DFT results

When GeSi4C5 (Cmc21) is calculated with r²SCAN+rVV10, the ρ is 3.84 g/cm^3, the energy above the convex hull of competing phases is 74 meV atom⁻¹ and the cohesive energy is 6.37 eV atom⁻¹. When MgCu2 (110)/BaSnO3 (100), coincidence cell 3 is calculated with r²SCAN+rVV10 with HSE06 band edges (remark: this method failed a lab check: a barrier's change between two metals on one substrate), the electron injection barrier is -0.462 eV and the hole injection barrier is 3.05 eV. We ran r²SCAN+rVV10 with HSE06 band edges on a SrTiO3 (100)/Bi2GeO5 (100) stack and found that its band offset VBM(SrTiO3) − VBM(Bi2GeO5) is 0.981 eV and its band offset CBM(SrTiO3) − CBM(Bi2GeO5) is 0.784 eV. When the MgAu (100)/MgSiN2 (100) interface is calculated with r²SCAN+rVV10, the minimum interfacial distance is 2.07 Å and the interface dipole barrier is -0.114 eV. When a Cu/GaP (110) Schottky contact is calculated with r²SCAN with HSE06 band edges (remark: this method failed a lab check: a barrier's change between two contacts on one III–V crystal; this method failed a lab check: a barrier's change between two nitrides or other such compounds on Si or Ge), the electron injection barrier is 1.23 eV and the hole injection barrier is 0.999 eV. In the lab, Cu on GaP shows a Schottky barrier for electrons of 1.2 eV (300 K, n-type). We ran r²SCAN+rVV10 with HSE06 band edges on In2Se3-tet on WSe2 and found that its band offset CBM(In2Se3-tet) − CBM(WSe2) is -0.452 eV. When Ta on Si(111) is calculated with DFT-r2SCAN, the energy per unit interface area is 0.194 J m⁻². When the KMgF3 (100)/hexagonal CuAlO2 (10-10) interface is calculated with r²SCAN+rVV10, the interface separation energy is 0.673 J m⁻², the minimum interfacial distance is 1.92 Å and the interface dipole barrier is -1.33 eV. When F-43m CdS(111)A on R-3m RbHoSe2(0001) is calculated with r²SCAN+rVV10 with HSE06 band edges (remark: 4f levels left out), the band offset VBM(CdS) − VBM(RbHoSe2) is -0.557 eV and the band offset CBM(CdS) − CBM(RbHoSe2) is -1.01 eV. We ran r²SCAN+rVV10 with HSE06 band edges on Hf (10-10)/cubic C (100) (remark: this method failed a lab check: a barrier's change between two metals on one substrate) and found that its electron injection barrier is 3.39 eV and its hole injection barrier is 1.92 eV. When a F vacancy defect (v_F) in Sr3Cd2Sb2F4 (I4/mmm) is calculated with the study of a defect (r²SCAN+rVV10, against HSE06's band edges), the mid-gap defect formation energy in the most favourable chemical-potential limit is 1.28 eV. When the V3B2 (100)/tetragonal GeO2 (100) interface, coincidence cell 3 is calculated with r²SCAN+rVV10, the minimum interfacial distance is 1.39 Å and the interface dipole barrier is -1.59 eV.